Computed values

compound; method; remark; formation energy (reference species: CH4(g), H2(g)) [eV]
CHCHCCHCHCC adsorbed on Al-terminated NiAl(100); r²SCAN+rVV10//rev-vdW-DF2; the same calculation in rev-vdW-DF2 missed its lab check; 7.98